Simulation summary

- silanol-terminated SiO₂ (α-cristobalite, (101) face) with 4.9 single ≡Si–OH sites per nm², O atom (in C10H25HfN2O; bonded to C and Hf; accepting an H bond from O) of the adsorbed product of the step O-Hf(NEtMe)3* + tBuOH → O-Hf(NEtMe)2(OtBu)* + HNEtMe (earlier: Hf(NEtMe)4 binds at O-H and loses NEtMe as HNEtMe), at a coverage of 0.61/nm²: HSE06 ΔSCF on r2SCAN+rVV10 geometries (remark: not checked against measurements; the product may have lower forms) core-level O 1s binding-energy shift (relative to O bonded to H and C in gaseous tBuOH) -1.98 eV
- anatase TiO2 (space group I41/amd), Al on Ti's site next to a vacancy of O, charge +1, atom: O with 1 Al at 1.85 Å and 2 Ti at 1.92 Å, 1.9 Å from the defect: HSE06 ΔSCF on r2SCAN geometries (remark: such values missed their lab check; HSE06 may give another structure) O 1s core-level shift relative to the perfect crystal 0.07 eV
- HfSiO₄ on (001) silicon, O atom (bonded to 2 Si at 1.64 Å with an angle of 142°; 4.1 Å from the defect's centre; 0.1 Å into the Si from the interface) at a Si dangling bond (backed by three Si) (charge +1; 1.0 Å into the Si from the interface) in a stack: r2SCAN ΔSCF on HSE06 geometries (remark: atoms' shifts narrowly missed their lab check; one small model of the interface; includes this model's interface dipole) O 1s CLS vs. mean BE inside defect-free a-HfSiO₄ -0.12 eV
- cubic indium(III) oxide, H-Ga pair (Hᵢ–Ga_In), charge +1, on the In site with 6 O at 2.13 to 2.23 Å, atom: O with 1 H at 0.99 Å, 3 In at 2.19 to 2.24 Å and 1 O at 2.57 Å, 1.0 Å from the defect: PBEsol ΔSCF on r2SCAN geometries (remark: such values missed their lab check) O 1s core-level shift relative to the perfect crystal 1.95 eV
- sapphire (aluminum oxide), oxygen divacancy (Vac_O–Vac_O), charge +2, atom: O with 4 Al at 1.89 to 1.94 Å, 2.4 Å from the defect: HSE06 ΔSCF on r2SCAN geometries (remark: such values missed their lab check) O 1s core-level shift relative to the perfect crystal 0.94 eV
- m-HfO₂(001) on a-SiO₂, O atom (bonded to 1 Si at 1.71 Å and 2 Hf at 2.07 to 2.16 Å; 3.0 Å from the defect's centre; 0.2 Å into the monoclinic HfO2 from the interface) at interstitial H (charge +1; 2.2 Å into the amorphous SiO2 from the interface) in a stack: HSE06 ΔSCF (remark: atoms' shifts narrowly missed their lab check; one small model of the interface; includes a wider rearrangement of the stack) O 1s BE shift vs. the mean BE inside defect-free m-HfO₂ 1.24 eV
- IGZO (space group P2/m), vacancy-Mg pair (Vac_Zn–Mg_Zn), Ga and Zn ordered in rows, charge -2, atom: O with 2 Ga at 1.83 Å and 1 Mg at 2.08 Å, 2.1 Å from the defect: PBEsol ΔSCF on r2SCAN geometries (remark: such values missed their lab check) O 1s XPS chemical shift vs. the equivalent site in the defect-free crystal -1.31 eV, O 1s XPS chemical shift vs. the mean of all oxygen sites in the defect-free crystal -1.04 eV
- zinc blende boron nitride, vacancy-O pair (Vac_N–O_N), charge 0, atom: O with 3 B at 1.52 to 1.53 Å, part of the defect: PBEsol ΔSCF on r2SCAN geometries (remark: such values missed their lab check) O 1s XPS chemical shift vs. O on the N site (q = +1) -1.66 eV
- amorphous 3:1:2 indium-gallium-zinc oxide, O atom (of a hydroxyl; neighbours Zn at 2.07 Å (which has 4 O), In at 2.12 Å (5 O); H at 0.981 Å; 0.98 Å from the defect) at interstitial H (charge +1; as a hydroxyl; nearest metals Zn at 2.4 Å, In at 2.7 Å, In at 2.7 Å, In at 2.7 Å and Ga at 3.4 Å): HSE06 ΔSCF on r2SCAN geometries (remark: a learned potential made the glass; without the cell's charged background, about 0.2 eV higher per unit of positive charge) O 1s core-level binding energy shift relative to the O average in the defect-free film 1.28 eV
- Al₂O₃ film on the Al₀.₂₅Ga₀.₇₅N(0001) substrate, O atom (bonded to 3 Al at 1.74 to 1.93 Å; 3.1 Å from the defect's centre; 1.2 Å into the amorphous Al2O3 from the interface at the N face (000-1) of Al0.25Ga0.75N) at an O vacancy with added 2 F (charge 0; 1.2 Å into the amorphous Al2O3 from the interface at the N face (000-1) of Al0.25Ga0.75N) in a stack: HSE06 ΔSCF (remark: atoms' shifts narrowly missed their lab check; one small model of the interface; the glass has partly ordered) E_B(O 1s, with defect) − E_B(O 1s, same atom without defect) -0.59 eV
- amorphous In-Ga-Zn oxide (In:Ga:Zn = 2:1:1), O atom (neighbours Ga at 1.82 Å (which has 4 O), Zn at 1.99 Å (4 O), In at 2.09 Å (5 O); 2.85 Å from the defect) at an O vacancy (charge +2; the missing O was bonded to 2 In and 1 Ga; nearest metals In at 2.2 Å, Ga at 2.9 Å, Zn at 3.2 Å, In at 3.4 Å and Ga at 3.8 Å): r2SCAN ΔSCF (remark: not checked against measurements; a learned potential made the glass; without the cell's charged background, about 0.2 eV higher per unit of positive charge) O 1s core-level binding energy shift relative to the O average in the defect-free film 0.27 eV
- hexagonal La2O3 (space group P-3m1), Al on La's site, charge 0, atom: O with 1 Al at 1.79 Å and 3 La at 2.54 to 2.65 Å, 1.8 Å from the defect: HSE06 ΔSCF on r2SCAN geometries (remark: such values missed their lab check) O 1s XPS chemical shift vs. the equivalent site in the defect-free crystal 0.39 eV, O 1s XPS chemical shift vs. the mean of all oxygen sites in the defect-free crystal 0.52 eV
- p(2×1)-O/Mo(110) (0.5 ML, threefold hollow), O atom (bonded to C, and to 2 Mo of the surface) of intact adsorbed acetone, at a coverage of 0.89/nm²: RPBE ΔSCF on r2SCAN+rVV10 geometries (remark: not checked against measurements) core-level O 1s binding-energy shift (relative to O bonded to C in gaseous acetone, after adding the adsorbate-free surface's work function) -0.32 eV
- indium zinc oxide (amorphous, 1 In per 5 Zn), O atom (of those within 4 Å) whose 1s level changes most at an O vacancy holding one H (charge +1): r2SCAN ΔSCF (remark: not checked against measurements; a learned potential made the glass; without the cell's charged background, about 0.2 eV higher per unit of positive charge; some sites include a lasting rearrangement of the glass) site-averaged O 1s CLS (6 sites, site BE minus mean O BE in the defect-free film) -0.02 eV, shift in O 1s core-electron binding energy (ΔCEBE) from the O average of the film without defects, minimum of 6 sites -0.84 eV, ΔBE(O 1s) relative to the O mean in the defect-free film (max of 6 sites) 0.62 eV
- TiN(001)/a-HfO₂/TiN(001) stack, O atom (bonded to 1 Ti at 2.23 Å and 4 Hf at 2.27 to 2.52 Å; 2.2 Å into the amorphous HfO2 from the electrode's outer plane) in a stack: r2SCAN ΔSCF (remark: atoms' shifts narrowly missed their lab check; one small model of the interface; the stack has a lower, rebuilt form; the shift's zero is unsure by a few tenths of an eV) O 1s core-level shift with respect to the mean binding energy in a-HfO₂ 3–5.5 Å from the metal -0.09 eV
- Ru(0001), with a quarter layer of O in hcp hollows (2×2), O atom (bonded to C and Al, and to Ru of the surface) of intact adsorbed AlMe2(OiPr), coverage 0.99 per nm²: PBEsol ΔSCF on r2SCAN+rVV10 geometries (remark: not checked against measurements) core-level O 1s binding-energy shift (relative to O bonded to C and Al in gaseous AlMe2(OiPr), after adding the adsorbate-free surface's work function) -0.74 eV
- pristine rhodium (111) substrate, O atom (bonded to N) of intact adsorbed NO, at a coverage of 1.01/nm²: r2SCAN ΔSCF on r2SCAN+rVV10 geometries (remark: not checked against measurements) shift in O 1s core ionisation energy (binding energy plus adsorbate-free surface work function) relative to oxygen attached to 2 H in H₂O gas -4.09 eV, oxygen 1s chemical shift (initial-state part, relative to oxygen bonded to 2 H in H₂O vapour, after adding the work function of the surface without adsorbates) 2.08 eV, O 1s binding-energy shift due to final-state effects, relative to oxygen bonded to 2 hydrogen atoms in gaseous H₂O, after adding the work function of the surface without adsorbates -6.17 eV
- monoclinic zirconium dioxide, H interstitial defect, charge -1, atom: O with 4 Zr at 2.10 to 2.32 Å, 2.2 Å from the defect: PBEsol ΔSCF on r2SCAN geometries (remark: such values missed their lab check) O 1s XPS chemical shift vs. the equivalent site in the defect-free crystal -0.47 eV, O 1s XPS chemical shift vs. the mean of all oxygen sites in the defect-free crystal -0.24 eV
- amorphous 2:2:1 indium-gallium-zinc oxide, O atom (of a hydroxyl; neighbours Zn at 2.10 Å (which has 5 O), In at 2.23 Å (5 O), Ga at 2.30 Å (4 O); H at 0.970 Å; 0.97 Å from the defect) at interstitial H (charge -1; as a hydroxyl; nearest metals Zn at 2.5 Å, Ga at 2.5 Å, In at 2.7 Å, Ga at 2.8 Å and Ga at 2.8 Å): LAK ΔSCF on r2SCAN geometries (remark: a learned potential made the glass; metals trap two of the electrons, and in HSE06 such forms are almost never as stable as charge +1; without the cell's charged background, about 0.2 eV higher per unit of positive charge) O 1s core-level binding energy shift relative to the O average in the defect-free film 1.20 eV
- a-Al₂O₃/a-SiO₂ stack, O atom (bonded to 1 H at 0.98 Å, 1 Si at 1.67 Å and 1 Al at 1.95 Å; bonded to the added H; 1.0 Å into the amorphous Al2O3 from the interface) at an O vacancy with added H (charge +3; 1.9 Å into the amorphous Al2O3 from the interface) in a stack: r2SCAN ΔSCF on HSE06 geometries (remark: atoms' shifts narrowly missed their lab check; one small model of the interface; includes a wider rearrangement of the stack; atoms move off their sites; the passivant doesn't stay bonded at the defect) O 1s CLS vs. mean BE inside defect-free a-Al₂O₃ 3.48 eV
- a-Al₂O₃/a-Si₃N₄ stack, O atom (bonded to 3 Al at 1.78 to 1.82 Å; 0.4 Å into the amorphous Al2O3 from the interface) in a stack: r2SCAN ΔSCF on HSE06 geometries (remark: atoms' shifts narrowly missed their lab check; one small model of the interface) ΔBE(O 1s) vs. the amorphous Al₂O₃ interior mean -0.22 eV
- amorphous 1:3:6 indium-gallium-zinc oxide, O atom (neighbours Ga at 1.90 Å (which has 4 O), Zn at 1.96 Å (3 O), Zn at 2.03 Å (5 O), Zn at 2.07 Å (3 O); 2.93 Å from the defect) at an O vacancy (charge 0; the missing O was bonded to 1 Ga and 3 Zn; nearest metals Ga at 1.6 Å, Zn at 1.6 Å, Zn at 1.9 Å, Zn at 2.5 Å and Zn at 3.3 Å): r2SCAN ΔSCF (remark: not checked against measurements; a learned potential made the glass) O 1s core-level binding energy shift relative to the O average in the defect-free film 0.25 eV
- amorphous 1:1:4 indium-gallium-zinc oxide, O atom (neighbours Zn at 1.92 Å (which has 4 O), Zn at 1.97 Å (4 O), In at 2.09 Å (4 O), In at 2.34 Å (6 O); 2.88 Å from the defect) at an O vacancy holding one H (charge +1; as H on metal; the missing O was bonded to 1 In, 1 Ga and 2 Zn; nearest metals Ga at 1.9 Å, Zn at 2.0 Å, In at 2.5 Å, Zn at 2.6 Å and Zn at 3.3 Å): r2SCAN ΔSCF (remark: not checked against measurements; a learned potential made the glass; without the cell's charged background, about 0.2 eV higher per unit of positive charge) O 1s core-level binding energy shift relative to the O average in the defect-free film 0.19 eV
- amorphous 4:1:1 indium-gallium-zinc oxide, O atom (neighbours Ga at 1.97 Å (which has 5 O), Zn at 2.12 Å (5 O), In at 2.19 Å (5 O), In at 2.23 Å (6 O)), quenched sample no. 4, free of defects: HSE06 ΔSCF on r2SCAN geometries (remark: not checked against measurements; a learned potential made the glass) O 1s core-level binding energy shift relative to the O average in the defect-free film 0.14 eV
- pristine TiN(100), O atom (bonded to H and C, and to Ti of the surface; donating an H bond to O) of intact adsorbed acetylacetone (enol), at a coverage of 0.86/nm²: RPBE ΔSCF on r2SCAN+rVV10 geometries (remark: not checked against measurements) core-level O 1s binding-energy shift (relative to O bonded to H and C in gaseous Hacac, after adding the adsorbate-free surface's work function) -3.27 eV
- a-Al₂O₃ on (-201)-oriented β-Ga₂O₃, O atom (bonded to 3 Ga at 1.82 to 1.90 Å; 1.1 Å into the β-Ga2O3 from the interface) in a stack: HSE06 ΔSCF (remark: atoms' shifts narrowly missed their lab check; one small model of the interface; the glass has partly ordered) O 1s photoemission peak shift on the binding-energy scale, measured from the mean position inside the β-Ga₂O₃ 0.26 eV
- Si₃N₄ (amorphous, 4.3 NH₂ + 4.3 NH per nm²), O atom (bonded to C and Al; accepting 2 H bonds from N) of intact adsorbed AlMe2(OiPr), at a coverage of 0.86/nm²: HSE06 ΔSCF on r2SCAN+rVV10 geometries (remark: not checked against measurements; one small patch, and a learned potential made the glass; the surface is metastable, as it has a lower form) O 1s binding energy shift relative to O bonded to C and Al in gas-phase AlMe2(OiPr) -2.09 eV
- beta-gallium(III) oxide, O-Al pair (Oᵢ–Al_Ga), charge 0, on the Ga site with 6 O at 1.94 to 2.07 Å and the O site with 3 Ga at 1.84 to 1.94 Å, atom: O with 1 O at 1.46 Å and 1 Ga at 1.92 Å, part of the defect: r2SCAN ΔSCF (remark: such values missed their lab check) O 1s XPS chemical shift vs. the mean of all oxygen sites in the defect-free crystal 1.10 eV, O 1s initial-state CLS vs. site-averaged O in the defect-free host 0.97 eV, final-state relaxation contribution to the O 1s BE shift from the perfect-lattice O site average 0.13 eV
- monoclinic HfO2 (space group P21/c), Mg on Hf's site, charge -2, atom: O with 2 Hf at 1.99 to 2.07 Å and 1 Mg at 2.07 Å, 2.1 Å from the defect: PBEsol ΔSCF on r2SCAN geometries (remark: such values missed their lab check) O 1s XPS chemical shift vs. the equivalent site in the defect-free crystal -0.94 eV, O 1s XPS chemical shift vs. the mean of all oxygen sites in the defect-free crystal -1.18 eV
- orthorhombic Hf0.5Zr0.5O2(100) on amorphous SiO2, O atom (bonded to 1 Zr at 1.89 Å and 1 Hf at 1.94 Å with an angle of 124°; 5.1 Å from the defect's centre; 0.1 Å into the orthorhombic Hf0.5Zr0.5O2 from the interface) at an O vacancy (charge 0; 0.7 Å into the amorphous SiO2 from the interface) in a stack: PBEsol ΔSCF on HSE06 geometries (remark: atoms' shifts narrowly missed their lab check; one small model of the interface; the alloy is an ordered stand-in; atoms move off their sites; not converged with the cell's size) E_B(O 1s, with defect) − E_B(O 1s, same atom without defect) -1.63 eV, O 1s ΔBE, initial-state part (with defect minus without, same atom) -1.08 eV
- amorphous 1:4:1 indium-gallium-zinc oxide, O atom (neighbours Ga at 1.83 Å (which has 4 O), Ga at 1.86 Å (3 O), In at 2.21 Å (6 O); 2.3 Å from the defect) at an O vacancy (charge 0; the missing O was bonded to 3 Ga; nearest metals Ga at 1.6 Å, Ga at 1.7 Å, Ga at 2.4 Å, Ga at 2.8 Å and Ga at 3.2 Å): HSE06 ΔSCF on r2SCAN geometries (remark: not checked against measurements; a learned potential made the glass) O 1s core-level binding energy shift relative to the O average in the defect-free film 0.00 eV
- a-HfO₂/a-In₃GaZn₂O₈ stack, O atom (bonded to 3 Hf at 2.12 to 2.34 Å; 3.5 Å from the defect's centre; 2.1 Å into the amorphous HfO2 from the interface) at an O vacancy (charge +2; 4.4 Å into the amorphous HfO2 from the interface) in a stack: PBEsol ΔSCF on HSE06 geometries (remark: atoms' shifts narrowly missed their lab check; one small model of the interface; includes a wider rearrangement of the stack; atoms move off their sites; the defect has rebonded away from its first site) E_B(O 1s, with defect) − E_B(O 1s, same atom without defect) 0.98 eV, O 1s ΔBE, initial-state part (with defect minus without, same atom) 1.11 eV, O 1s chemical shift due to final-state effects, relative to the same atom in the defect-free system -0.13 eV